Computed values

When Sb2AsTe in R-3m is calculated with DFT-r2SCAN, the E_form is 0.07 eV/atom.
We ran MACE-MPA-0 (machine-learned potential) on Mg2Ta2O7 in C2/m and found that its E_form is -2.99 eV/atom.
We ran DFT-HSE06 on Li2HgGeS2Se2 in Fmm2 and found that its E_form is -0.79 eV/atom.
We ran DFT-PBEsol on Au2CuIn2 in C2/m and found that its E_form is 0.02 eV/atom.
We ran DFT-r2SCAN on Hf4Pd5In in P4/mmm and found that its E_form is -0.63 eV/atom.
We ran DFT-PBEsol on Mo2P3 in C2/m and found that its E_form is -0.60 eV/atom.
When Pb2Cd3SeTe4 in Cm is calculated with AM05 (remark: doubtful: it includes the strain energy of another functional's geometry), the E_form is -0.26 eV/atom.
When CrPt2Al in P4/mmm is calculated with DFT (LDA) (remark: doubtful: it includes the strain energy of another functional's geometry), the E_form is -0.47 eV/atom.
When ZrCuAl in Imma is calculated with MACE-MPA-0 (machine-learned potential), the E_form is -0.42 eV/atom.
We ran r2SCAN+D3(BJ)-ATM+SOC on IrAuS4 in P2/m and found that its E_form is -0.42 eV/atom.
When HfS2 in R-3m is calculated with RPA@PBEsol (remark: doubtful: it includes the strain energy of another functional's geometry), the E_form is -1.78 eV/atom.
When Li2HgBr4 in Aem2 is calculated with DFT-HSE06, the E_form is -1.24 eV/atom.